Computed values

Within PBE, RuIr2NbO8 (ruthenium iridium niobium oxide) in Cmm2, no. 35 (under uniaxial strain of +1.6% in the [001] direction) is found to have a longest distance from Ru to its first shell of neighbours of 2.027 Å and a mean transverse strain of -0.634 %. Within PBE, MnPd2 intermetallic in Pnma, no. 62 (under uniaxial strain of +0.5% in the [001] direction) is found to have a net magnetic moment of 0.0 μB/atom. Within PET-OMat-S (machine-learned potential), Ru2CoNiSi8 (ruthenium cobalt nickel silicide) in Cm, no. 8 (under uniaxial strain of -2% in the [010] direction) is found to have an energy relative to the unstrained cell of 2.660 meV/atom and a uniaxial stress, positive in tension of -2.984 GPa. MnFeNi2 intermetallic in Pmm2, no. 25 (under uniaxial strain of -3.6% in the [100] direction) was studied in MEAM (force field), where its volume equals 11 Å³/atom. Within PW91, cobalt tetraphosphide in Immm, no. 71 (6 GPa) is found to have a density of states within about 0.2 eV of the Fermi level of 0.500 states/eV per atom. Within SCAN, B2NP in P3m1, no. 156 is found to have a hole mass (harmonic mean over directions) of 0.313 m_e. anatase HfO2 in I41/amd was studied in SCAN (remark: doubtful), where its hole mass (harmonic mean over directions) equals 1.080 m_e. Within revPBE, 2H-indium(III) arsenide (biaxially strained by -1.5% in the (0001) plane) is found to have an energy relative to the unstrained cell of 4.989 meV/atom and a mean in-plane stress, positive in tension of -1.633 GPa. Pb2CuWO6 (lead copper tungsten oxide) in I4/m, no. 87 was studied in PET-OMat-S (machine-learned potential) (remark: without LO-TO splitting), where its highest zone-center phonon frequency equals 797 cm-1. Within rev-vdW-DF2, molybdenum sulfoselenide in P-3m1, no. 164 (biaxially strained by +1.6% in the (0001) plane) is found to have a mean electron effective mass of 0.60 m_e. Within PET-MAD-S 1.6 (machine-learned potential), Ni2SO in P4/mmm, no. 123 is found to have a lowest optical phonon at the zone centre (negative if imaginary) of 48.23 cm⁻¹. Cu2FeGeSe4 in I-42m, no. 121 (same cell size and shape as Cu2FeSnSe4) was studied in HSE06, where its net magnetic moment equals 0.0 μB/atom. ordered Zr0.5Ti0.5O2 in P2_1/m, no. 11 was studied in SCAN (remark: doubtful: it includes the strain energy of another functional's geometry), where its formation energy equals -3.5 eV/atom. In experiments on ZrTiO4 (Pbcn), the formation enthalpy is -2024.1 kJ/mol (298 K). Within PBE, CaFe2AlC3 in P63/mmc is found to have a volume of 11 Å³/atom. Within vdW-DF-cx, In3AlP2Bi2 in R3m, no. 160 (remark: doubtful: it includes the strain energy of another functional's geometry) is found to have a formation energy of 0.0 eV/atom. willemite-II trisilicon tetranitride in I-43d, no. 220 (biaxially strained by +3% in the (001) plane) was studied in PBE, where its energy relative to the unstrained cell equals 19.93 meV/atom and its mean in-plane stress, positive in tension equals 11.05 GPa.